DFT results

DFT (PBEsol) predicts that tetragonal ScPtCd [I4mm] has a calculated band gap of 0.0 eV.

DFT (r2SCAN) gives Ca6SeTe2S3 [C2] a formation energy of -2.2 eV per atom.

DFT (PBEsol) gives trigonal YHfSbO6 [P312] a formation energy of -2.7 eV per atom.

HISS gives SrRhGa [P4/nmm] (+0.75% biaxial strain in the (001) plane) a calculated band gap of 0.0 eV.

SCAN gives TiIrRhIn [I-4m2] (+1% biaxial strain in the (001) plane) a density of states within about 0.2 eV of the Fermi level of 0.283 states/eV per atom and a mean Fermi velocity of 6.325 10⁵ m/s.

hybrid DFT (HSE06) gives orthorhombic NiGa [Cmcm] (on the lattice of NbGa) a lowest optical phonon at the zone centre (negative if imaginary) of 45.87 cm⁻¹.

hybrid DFT (HSE06) predicts that orthorhombic Co4ZrTaSi4 [Cmmm] (-1.6% biaxial strain in the (001) plane) has a density of states within about 0.2 eV of the Fermi level of 0.283 states/eV per atom, an energy relative to the unstrained cell of 10.42 meV/atom and a mean in-plane stress, positive in tension of -8.466 GPa.

DFT (PBEsol) predicts that trigonal Cd2HgZnTe4 [P3m1] has an elastic constant C33 of 76.50 GPa, an elastic constant C44 of 13.25 GPa, a Poisson's ratio (Hill average) of 0.339, a longitudinal speed of sound in a polycrystal of 3.157 km/s, a transverse speed of sound in a polycrystal of 1.559 km/s and an elastic Debye temperature of 163.1 K.

PET-OMAD-S (machine-learned potential) predicts that rhombohedral In5N2As2Sb [R3m] has a lowest optical phonon at the zone centre (negative if imaginary) of 20.61 cm⁻¹.

WC predicts that Sr4SnS5 [I4/mmm] has a volume of 26 Å³ per atom.

hybrid DFT (HSE06) gives Ti3N4 [I-43d] (on the lattice of Zr3N4) a calculated band gap of 1.2 eV. Experiment gives unstrained Ti3N4 (phase not stated) an optical gap of 0.93 eV.

hybrid DFT (HSE06) predicts that LiCu3 [Pm-3m] (+1.2% shear strain between [110] and [001]) has a density of states within about 0.2 eV of the Fermi level of 0.300 states/eV per atom, an energy relative to the unstrained cell of 0.273 meV/atom and a shear stress of 0.664 GPa.

DFT (PBEsol) predicts that monoclinic Ga2S2Te [Cc] (-3% uniaxial strain along [100]) has a lowest optical phonon at the zone centre (negative if imaginary) of 49.16 cm⁻¹.

DFT (r2SCAN) predicts that hcp strontium [P6_3/mmc] has a bulk modulus of 12 GPa. When Sr (Fm-3m) is measured, the bulk modulus is 11.61 GPa.

DFT (PBEsol) predicts that tetragonal CaMgAu2Al [I-4m2] has an elastic constant C33 of 119.6 GPa, an elastic constant C44 of 23.51 GPa, a Drude plasma energy (mean over directions) of 5.966 eV, a Drude plasma energy (in the basal plane) of 6.161 eV, a Drude plasma energy (along c) of 5.555 eV and a resistivity times mean free path, ρλ (mean over directions) of 11.01 10⁻¹⁶ Ω m².

TPSS gives tetragonal Cs2BrClF2 [I4mm] a calculated band gap of 3.2 eV.